{"compound": "α-cristobalite SiO2(101) slab with single (Q3) silanols at a coverage of 4.9 nm⁻²", "system": "C atom (in C4H11GaN2; bonded to 2 H and N) of the adsorbed product of the step O-Ga(NMe2)2* + H → O-Ga(NMe2)(NMeCH2)* + H2 (earlier: Ga(NMe2)3 monomer binds at O-H and loses NMe2 as HNMe2), adsorbate coverage of 0.61 per nm²", "method": "HSE06 ΔSCF on r²SCAN+rVV10 geometries", "remark": "not checked against measurements; the product may have lower forms", "core-level C 1s binding-energy shift (relative to C bonded to 3 H and N in gaseous Ga(NMe2)3) [eV]": -0.80}
{"compound": "bare m-HfO2(001) surface", "system": "C atom (bonded to H, 2 C and Ru, and to Hf of the surface; one of 2 alike) of intact adsorbed Ru(EtCp)2, adsorbate coverage of 0.95 per nm²", "method": "HSE06 ΔSCF on r²SCAN+rVV10 geometries", "remark": "not checked against measurements; the surface is metastable, as it has a lower form; partly dissociated, with a bond stretched by over 18%; a bond of the surface opens", "core-level C 1s binding-energy shift (relative to C bonded to H, 2 C and Ru in gaseous Ru(EtCp)2, a mean over 2 such atoms) [eV]": 0.19}
{"compound": "hydroxylated hexagonal La2O3(0001) with a surface OH concentration of 10.0 × 10¹⁴ cm⁻²", "system": "C atom (in C2H5Al; bonded to 3 H and C) of the adsorbed product of the step O-H* + O-AlEt2* → (O)2AlEt* + C2H6 (earlier: AlEt3 monomer binds at O-H and loses Et as C2H6), adsorbate coverage of 0.83 per nm²", "method": "PBEsol ΔSCF on r²SCAN+rVV10 geometries", "remark": "not checked against measurements; one of several forms of this termination; the surface is metastable, as it has a lower form; the product may have lower forms; a little less sure, as it converged slowly", "C 1s chemical shift ΔE_b against C with 3 H and one C as neighbours in a free triethylaluminium (TEAl) molecule [eV]": -1.77}
{"compound": "bare Rh(111)", "system": "C atom (bonded to 2 C, and to 2 Rh of the surface) of intact adsorbed dicobalt hexacarbonyl tert-butylacetylene, coverage 1.01 per nm²", "method": "r²SCAN ΔSCF on r²SCAN+rVV10 geometries", "remark": "not checked against measurements; partly dissociated, with a bond stretched by over 18%; at best metastable, as a reacted form is lower", "core-level C 1s binding-energy shift (relative to C bonded to 2 C and 2 Co in gaseous CCTBA, after adding the adsorbate-free surface's work function) [eV]": -1.56, "initial-state part of the C 1s shift (relative to C bonded to 2 C and 2 Co in gaseous CCTBA, after adding the adsorbate-free surface's work function) [eV]": 0.78, "final-state (screening) part of the C 1s shift (relative to C bonded to 2 C and 2 Co in gaseous CCTBA, after adding the adsorbate-free surface's work function) [eV]": -2.34}
{"compound": "bare (0001) β-Si3N4", "system": "C atom (in C5MoO5; bonded to O and Mo; one of 3 alike) of reacted Mo(CO)6 (split into C5MoO5 (on N and Si) and CO (on N and Si)), adsorbate coverage of 0.67 per nm²", "method": "PBEsol ΔSCF on r²SCAN+rVV10 geometries", "remark": "not checked against measurements; the surface is metastable, as it has a lower form; other products may be lower", "core-level C 1s binding-energy shift relative to C bonded to O and Mo in gaseous hexacarbonylmolybdenum [eV]": -1.38}
{"compound": "alpha-Al2O3", "space_group": "R-3c", "system": "C_O-Si_Al associate, charge -3, atom: C with 1 Si at 1.70 Å and 3 Al at 1.88 to 1.96 Å, part of the defect", "method": "PBEsol ΔSCF on r²SCAN geometries", "remark": "such values missed their lab check; less sure, as charge may have moved towards the hole", "C 1s core-level binding energy shift relative to substitutional C on the Al site in charge state +1 [eV]": -12.72}
{"compound": "bare Pt(111) surface", "system": "C atom (in C2H6Si; bonded to 3 H and Si; one of 2 alike) of the adsorbed product of the step SiMe3* → SiMe2* + Me* (earlier: SiMe3(NMe2) dissociates at its bond to NMe2), adsorbate coverage of 0.94 per nm²", "method": "r²SCAN ΔSCF on r²SCAN+rVV10 geometries", "remark": "not checked against measurements; the program warned about the relaxation's electronic state; the product may have lower forms", "core-level C 1s binding-energy shift (relative to C bonded to 3 H and Si in gaseous SiMe3(NMe2), after adding the adsorbate-free surface's work function) [eV]": -0.43, "initial-state C 1s CLS (ref.: C bonded to 3 H and Si in gas-phase DMATMS, work function Φ of the adsorbate-free surface added) [eV]": 1.77, "C 1s binding energy shift due to final-state screening (reference: carbon attached to 3 H and one Si in an isolated SiMe3(NMe2) molecule, after addition of the work function of the surface without adsorbate) [eV]": -2.20}
{"compound": "Mo(110) surface with a 1/2 ML (2×1) oxygen overlayer in threefold sites", "system": "C atom (in C12H30HfN3; bonded to 2 H, N and C; one of 6 alike) of reacted Hf(NEt2)4 (split into C12H30HfN3 (on O) and C4H10N (on Mo)), adsorbate coverage of 0.55 per nm²", "method": "r²SCAN ΔSCF on r²SCAN+rVV10 geometries", "remark": "not checked against measurements; other products may be lower", "core-level C 1s binding-energy shift (relative to C bonded to 2 H, N and C in gaseous Hf(NEt2)4, a mean over 8 such atoms, after adding the adsorbate-free surface's work function) [eV]": -0.11, "initial-state part of the C 1s shift (relative to C bonded to 2 H, N and C in gaseous Hf(NEt2)4, a mean over 8 such atoms, after adding the adsorbate-free surface's work function) [eV]": 1.16, "final-state (screening) part of the C 1s shift (relative to C bonded to 2 H, N and C in gaseous Hf(NEt2)4, a mean over 8 such atoms, after adding the adsorbate-free surface's work function) [eV]": -1.27}
{"compound": "AlN(10-10), with one OH on each top Al and one H on each top N", "system": "C atom (in C2H6In; bonded to 3 H and In; one of 2 alike) of the adsorbed product of the step O-H* + InMe3 → O-InMe2* + CH4, coverage 1.08 per nm²", "method": "PBEsol ΔSCF on r²SCAN+rVV10 geometries", "remark": "not checked against measurements; the surface is metastable, as it has a lower form; the product may have lower forms", "chemical shift ΔE_b of the C 1s core level relative to C with 3 H and one In as bonded neighbours in an isolated In(CH3)3 molecule [eV]": -0.87}
{"compound": "Si0.5Ge0.5(100)-(2×1), with one Cl on each dimer atom", "system": "C atom (in C5H5; bonded to H and 2 C; one of 3 alike) of reacted MgCp2 (turned into C10H10ClMg (with Cl from the slab, on Cl and Si)), coverage 0.82 per nm²", "method": "HSE06 ΔSCF on r²SCAN+rVV10 geometries", "remark": "not checked against measurements; one random arrangement of the alloy; other products may be lower; less sure, as electrons probably drifted into a level that the hole pulls down", "C 1s core-level shift with respect to C bound to H, 2 C and Mg in gas-phase magnesocene [eV]": -0.19}
{"compound": "bare Ru(0001)", "system": "C atom (bonded to H, 2 C and Ru; one of 5 alike) of intact adsorbed (benzene)(1,3-cyclohexadiene)ruthenium, coverage 0.99 per nm²", "method": "r²SCAN ΔSCF on r²SCAN+rVV10 geometries", "remark": "not checked against measurements; partly dissociated, with a bond stretched by over 18%", "core-level C 1s binding-energy shift (relative to C bonded to H, 2 C and Ru in gaseous Ru(C6H6)(chd), a weighted mean over 10 such atoms, after adding the adsorbate-free surface's work function) [eV]": -0.83, "initial-state part of the C 1s shift (relative to C bonded to H, 2 C and Ru in gaseous Ru(C6H6)(chd), a weighted mean over 10 such atoms, after adding the adsorbate-free surface's work function) [eV]": 1.57, "final-state (screening) part of the C 1s shift (relative to C bonded to H, 2 C and Ru in gaseous Ru(C6H6)(chd), a weighted mean over 10 such atoms, after adding the adsorbate-free surface's work function) [eV]": -2.40}
{"compound": "gaseous ethyldimethylamine (NEtMe2)", "system": "C atom (bonded to 3 H and C), single molecule in vacuum", "method": "CCSD(T) with a fixed core hole on r²SCAN+rVV10 geometries", "E_B(C 1s) − E_B(C 1s of C bonded to 4 H in gas-phase CH4) [eV]": -0.33}
{"compound": "Si(100)-(2×1), with one NH2 and one H on each dimer, and every NH2 on the same side of the row", "system": "C atom (in C4F6; bonded to 2 F and C, and to N of the surface; one of 2 alike) of reacted hexafluorobutadiene (turned into C4H4F6N2 (with H4N2 from the slab, on Si)), coverage 0.85 per nm²", "method": "HSE06 ΔSCF on r²SCAN+rVV10 geometries", "remark": "not checked against measurements; other products may be lower", "C 1s core-level shift (CLS) from the line of C with bonds to 2 F and to C in gas-phase C4F6 [eV]": -1.52}
{"compound": "bare CoSi2(111), ending in a Si-Co-Si trilayer", "system": "C atom (bonded to 3 H and N; one of 4 alike) of intact adsorbed Hf(NEtMe)4, coverage 0.91 per nm²", "method": "RPBE ΔSCF on r²SCAN+rVV10 geometries", "remark": "not checked against measurements", "core-level C 1s binding-energy shift (relative to C bonded to 3 H and N in gaseous Hf(NEtMe)4, a mean over 4 such atoms, after adding the adsorbate-free surface's work function) [eV]": -0.25}
{"compound": "bare Co(0001) surface", "system": "C atom (bonded to H, 2 C and Mg; one of 3 alike) of intact adsorbed MgCp2, adsorbate coverage of 1.19 per nm²", "method": "r²SCAN ΔSCF on r²SCAN+rVV10 geometries", "remark": "not checked against measurements; partly dissociated, with a bond stretched by over 18%; at best metastable, as a reacted form is lower", "core-level C 1s binding-energy shift (relative to C bonded to H, 2 C and Mg in gaseous MgCp2, after adding the adsorbate-free surface's work function) [eV]": -0.56, "initial-state part of the C 1s shift (relative to C bonded to H, 2 C and Mg in gaseous MgCp2, after adding the adsorbate-free surface's work function) [eV]": 1.67, "final-state (screening) part of the C 1s shift (relative to C bonded to H, 2 C and Mg in gaseous MgCp2, after adding the adsorbate-free surface's work function) [eV]": -2.23}
{"compound": "bare, unpassivated (111) Cu2O", "system": "C atom (bonded to 3 H and N; one of 4 alike) of intact adsorbed SiMe2(NMe2)2, adsorbate coverage of 0.81 per nm²", "method": "r²SCAN ΔSCF on r²SCAN+rVV10 geometries", "remark": "not checked against measurements; another termination may be more stable; the surface is metastable, as it has a lower form", "change in C 1s binding energy from that of C bonded to one N and 3 H in bis(dimethylamino)dimethylsilane vapour [eV]": -0.16, "initial-state C 1s CLS (ref.: C bonded to 3 H and N in gas-phase BDMADMS) [eV]": 1.41, "screening contribution to ΔBE(C 1s) relative to C bonded to 3 H and N in gaseous (CH3)2Si[N(CH3)2]2 [eV]": -1.57}
{"compound": "hydroxylated anatase TiO2(001), with 4.7 terminal OH per nm²", "system": "C atom (in C11H19O2Ti; bonded to 3 C and Ti; one of 5 alike) of the adsorbed product of the step O-Ti(C5Me5)(OMe)2* + H2O → O-Ti(C5Me5)(OH)(OMe)* + MeOH (earlier: Ti(C5Me5)(OMe)3 binds at O-H and loses OMe as MeOH), coverage 0.78 per nm²", "method": "r²SCAN ΔSCF on r²SCAN+rVV10 geometries", "remark": "not checked against measurements; the real surface's full reconstruction is left out; the product may have lower forms", "core-level C 1s binding-energy shift (relative to C bonded to 3 C and Ti in gaseous Ti(C5Me5)(OMe)3) [eV]": 0.79, "initial-state part of the C 1s shift (relative to C bonded to 3 C and Ti in gaseous Ti(C5Me5)(OMe)3) [eV]": 1.64, "final-state (screening) part of the C 1s shift (relative to C bonded to 3 C and Ti in gaseous Ti(C5Me5)(OMe)3) [eV]": -0.85}
{"compound": "bare wurtzite ZnO(10-10)", "system": "C atom (in C9H17N2Zr; bonded to H, 2 C and Zr; one of 5 alike) of the adsorbed product of the step ZrCp(NMe2)3 → Zr(C5H5)(NMe2)2* + NMe2*, coverage 0.75 per nm²", "method": "PBEsol ΔSCF on r²SCAN+rVV10 geometries", "remark": "not checked against measurements; the product may have lower forms", "C 1s ΔBE relative to C bonded to H, 2 C and Zr in gaseous CpZr(NMe2)3 [eV]": 0.53}
{"compound": "W(110) surface with a 1/2 ML (2×1) oxygen overlayer in threefold sites", "system": "C atom (in C2H6N; bonded to 3 H and N; one of 2 alike) of the adsorbed product of the step Ti(NMe2)4 → Ti(NMe2)3* + NMe2*, adsorbate coverage of 0.88 per nm²", "method": "r²SCAN ΔSCF on r²SCAN+rVV10 geometries", "remark": "not checked against measurements; the product may have lower forms", "core-level C 1s binding-energy shift (relative to C bonded to 3 H and N in gaseous Ti(NMe2)4, a mean over 8 such atoms, after adding the adsorbate-free surface's work function) [eV]": -0.51, "initial-state part of the C 1s shift (relative to C bonded to 3 H and N in gaseous Ti(NMe2)4, a mean over 8 such atoms, after adding the adsorbate-free surface's work function) [eV]": 1.56, "final-state (screening) part of the C 1s shift (relative to C bonded to 3 H and N in gaseous Ti(NMe2)4, a mean over 8 such atoms, after adding the adsorbate-free surface's work function) [eV]": -2.07}
{"compound": "bare Cu(111) surface", "system": "C atom (bonded to 3 H and N; one of 6 alike) of intact adsorbed As(NMe2)3, adsorbate coverage of 1.14 per nm²", "method": "RPBE ΔSCF on r²SCAN+rVV10 geometries", "remark": "not checked against measurements; the hole is probably overscreened in this small cell", "core-level C 1s binding-energy shift (relative to C bonded to 3 H and N in gaseous As(NMe2)3, after adding the adsorbate-free surface's work function) [eV]": -0.48}
{"compound": "a-InGaZnO4 functionalized with OH at 6.9 groups/nm²", "system": "C atom (in C2H7OSn; bonded to 3 H and Sn; one of 2 alike) of the adsorbed product of the step O-SnMe3* + H2O → O-SnMe2(OH)* + CH4 (earlier: SnMe4 binds at O-H and loses Me as CH4), adsorbate coverage of 0.86 per nm²", "method": "r²SCAN ΔSCF on r²SCAN+rVV10 geometries", "remark": "not checked against measurements; one small patch, and a learned potential made the glass; the surface is metastable, as it has a lower form; the product may have lower forms", "core-level C 1s binding-energy shift (relative to C bonded to 3 H and Sn in gaseous SnMe4) [eV]": -0.16, "initial-state part of the C 1s shift (relative to C bonded to 3 H and Sn in gaseous SnMe4) [eV]": 0.93, "final-state (screening) part of the C 1s shift (relative to C bonded to 3 H and Sn in gaseous SnMe4) [eV]": -1.09}
{"compound": "bare, unpassivated (110) NiAl", "system": "C atom (bonded to 3 F and C; one of 2 alike) of intact adsorbed hexafluoroacetylacetone (enol), adsorbate coverage of 1.08 per nm²", "method": "r²SCAN ΔSCF on r²SCAN+rVV10 geometries", "remark": "not checked against measurements", "core-level C 1s binding-energy shift (relative to C bonded to 3 F and C in gaseous Hhfac, a mean over 2 such atoms, after adding the adsorbate-free surface's work function) [eV]": -2.52, "initial-state part of the C 1s shift (relative to C bonded to 3 F and C in gaseous Hhfac, a mean over 2 such atoms, after adding the adsorbate-free surface's work function) [eV]": -0.33, "final-state (screening) part of the C 1s shift (relative to C bonded to 3 F and C in gaseous Hhfac, a mean over 2 such atoms, after adding the adsorbate-free surface's work function) [eV]": -2.19}
{"compound": "bare Ta(110)", "system": "C atom (in C14H17Ru; bonded to 3 C and Ru; one of 2 alike) of reacted Ru(EtCp)2 (split into C14H17Ru (on Ta) and H (on Ta)), coverage 0.81 per nm²", "method": "r²SCAN ΔSCF on r²SCAN+rVV10 geometries", "remark": "not checked against measurements; other products may be lower", "core-level C 1s binding-energy shift (relative to C bonded to 3 C and Ru in gaseous Ru(EtCp)2, after adding the adsorbate-free surface's work function) [eV]": -0.50, "initial-state part of the C 1s shift (relative to C bonded to 3 C and Ru in gaseous Ru(EtCp)2, after adding the adsorbate-free surface's work function) [eV]": 1.77, "final-state (screening) part of the C 1s shift (relative to C bonded to 3 C and Ru in gaseous Ru(EtCp)2, after adding the adsorbate-free surface's work function) [eV]": -2.27}
{"compound": "4H-SiC(11-20) surface covered with nitrided SiO2", "system": "C atom (bonded to 1 C at 1.65 Å and 3 Si at 1.92 to 1.94 Å; bonded to the added C; 7.0 Å into the 4H-SiC from the other interface) at C on Si's site (charge 0; 6.8 Å into the 4H-SiC from the interface) in a stack", "method": "HSE06 ΔSCF", "remark": "atoms' shifts narrowly missed their lab check; one small model of the interface", "shift in the carbon 1s core-electron binding energy from its mean inside the pristine 4H-SiC [eV]": 0.63}